TASK on r2SCAN geometries predicts that Tl-substituted 4H-SiC (P63mc, 2.78% of Si atoms replaced, dopant density 1.3×10²¹ cm⁻³) (periodic supercell, dopant charge state q = 0, h site next to 4 C, undoped r2SCAN cell parameters, site point group 3m, SOC not included) (remark: not checked against measurements; another form is close in energy, and other methods may prefer it; its carriers are neither clearly free nor bound) has a magnetic moment per impurity atom of 0.96 μB, a Tl magnetic moment of 0.08 μB and a magnetic moment on the atoms neighboring Tl of 0.33 μB.